First-principles data

Calculations on O_i at the 52.2° Σ75 (3 -4 0)/(2 -11 10) asymmetric GB in NiAl (CsCl type) (ML-potential energy ranking 17 of 141 (1 = lowest energy), solute loading 0.81 atoms per nm²) with PBEsol (remark: not checked against measurements; counted from an added atom in the bulk, though it's lower there on a host's site; may depend on the cell's size) yield a segregation energy from an interstitial site in bulk NiAl (negative if bound) of -1.28 eV.